First-principles data

| compound | space group | case | theory | remark | hole effective mass (harmonic mean over directions) [m_e] |
|---|---|---|---|---|---|
| KNbO3 | P4mm | +1.8% shear strain between [110] and [001] | TPSS | doubtful | 1.501 |